compound; space group; functional; calculated E_g [eV]
Ca2GaNiPt; Cm, no. 8; HSE06; 0.00
AlOY3; Pm-3m, no. 221; optB86b-vdW; 0.00
CdCu2HfSe2Te2; Fmm2, no. 42; HSE06; 1.58
AgCuHgS4Sn; I-4, no. 82; M05-2X; 3.20